Computed values

r2SCAN with HSE06 band edges predicts that Er on the Lu site in Lu5GaS9 (space group P-1) (site 2i at 0.25 0.49 0.01) (remark: 4f levels left out) has a transition level above valence band (+1/0) of 0.10 eV and a transition level below conduction band (+1/0) of 2.66 eV.